DFT results

Within r²SCAN, RhYLa2 in Pnma is found to have an average La Bader charge of 0.64 e, an average Y Bader charge of 0.96 e and an average Rh Bader charge of -2.24 e. Within r²SCAN+U, Ta2CuO6 in P-1 is found to have a largest sphere-integrated spin magnetic moment of 0.73 Bohr magnetons. SrBSe3 in P2_1/c was studied in r²SCAN+rVV10, where its convex hull distance ΔE_hull equals 80 meV atom⁻¹, its E_coh equals 4.25 eV atom⁻¹ and its ρ_calc equals 4.42 g/cm^3. Within r²SCAN, GaPt6Zr in P4/mmm is found to have a dip position in the reflection spectrum of 490 nm and a R at the reflectance dip of 55 %. Zr2SiAsTe2 in P-4m2 was studied in r²SCAN+rVV10, where its Vzz at the Zr nucleus equals -1.96 ×10²¹ V/m², its EFG asymmetry parameter η at the Zr site equals 0.49, its size of the Zr NMR quadrupolar coupling CQ equals 8.33 MHz, its highest-frequency Zr NQR line equals 2.40 MHz, its Vzz at the Si nucleus equals -7.71 ×10²¹ V/m² and its EFG asymmetry parameter η at the Si site equals 0.00. Within r²SCAN, InZnTi3 in C2/m is found to have a net magnetic moment μ of 0.00 μB per atom. Al2Mn5SiB2 in P4/mbm was studied in r²SCAN, where its net magnetic moment μ equals 0.87 μB per atom. Within r²SCAN, VAg3O4 in Pmn2_1 (remark: elastically unstable) is found to have a C11 of 87.2 GPa, a C12 of 59.9 GPa, a C13 of 57.9 GPa, a C22 of 66.0 GPa, a C23 of 51.5 GPa and a C33 of 67.7 GPa. Ba3Si2B6O16 in P-1 was studied in r²SCAN, where its C45 equals -18.1 GPa, its C46 equals 3.9 GPa and its C56 equals 7.0 GPa. Li2AgAsO4 in I-42m was studied in r²SCAN, where its Vzz at the As nucleus equals -0.99 ×10²¹ V/m², its EFG asymmetry parameter η at the As site equals 0.00, its size of the As NMR quadrupolar coupling CQ equals 7.42 MHz, its highest-frequency As NQR line equals 3.71 MHz, its Vzz at the O nucleus equals 11.9 ×10²¹ V/m² and its EFG asymmetry parameter η at the O site equals 0.14. Within r²SCAN, YSi3 in Cmcm is found to have a theoretical band gap of 0.00 eV. CuPd2Nb3 in P4/mmm was studied in r²SCAN, where its lightness in the CIE L*a*b* color space equals 82, its a* equals 3, its b* coordinate in CIELAB colour space equals 11 and its CIELAB chroma equals 11.